Computed values

PBE0-D3(BJ)//ωB97X-D3(BJ) run on the gas-phase protolysis Ir(cod)Cp + HCOOH → Ir(HCOO)(cod) + CpH, cod: 1,5-cyclooctadiene (remark: the same calculation in ωB97M-V missed its lab check on transition metals' reaction enthalpies) finished: reaction enthalpy ΔH_r (298 K) = 93.3 kJ mol⁻¹